How well do first-principles methods describe adelite CaMg(AsO4)(OH)?

Density: expt.: 3.79 g/cm³ (adelite, calculated from X-ray cell); 3.73 g/cm³ (adelite, natural mineral, specific gravity) | calculated: r2SCAN meta-GGA 3.71 g/cm³